Calculated properties

PBE0-D3(BJ)//ωB97X-D3(BJ) run on reaction CH2FCF2(g) + e⁻ → CF2(g) + CH2F⁺(g) + 2e⁻, parent molecule: 1,1,2-trifluoroethyl radical (remark: not checked against measurements) finished: thermochemical threshold energy at 0 K = 11.78 eV